Formula & Symmetry & Theory & Real part of the dielectric function at 633 nm & Imaginary part of the relative permittivity at 633 nm \\
\hline
Co$_2$Al & #63 & r²SCAN & -3.3 & 15 \\
RuRh$_5$Pt$_2$ & #139 & r²SCAN & -33 & 32 \\
Pd$_6$Au$_5$Al & #65 & r²SCAN & -8.4 & 18 \\
CaAu$_2$Al$_2$ & #129 & r²SCAN & -13 & 13 \\
Ti$_3$Ta$_3$Pt$_2$ & #155 & r²SCAN & -7.2 & 37 \\
SrNbO$_3$ & #127 & r²SCAN & -1.5 & 0.32 \\
La4AgGa12 & Im-3m & r²SCAN & -8.3 & 30 \\
Ba4ZnIn3 & P4/mmm & r²SCAN & -9.6 & 15 \\
ZrCoGe & #129 & r²SCAN & 3.0 & 19 \\
TiPdPtCu & #216 & r²SCAN & 4.2 & 22 \\
NiB & Cmcm & r²SCAN & 5.9 & 20 \\
Ca$_2$AuAl$_7$ & #115 & r²SCAN & 4.8 & 32 \\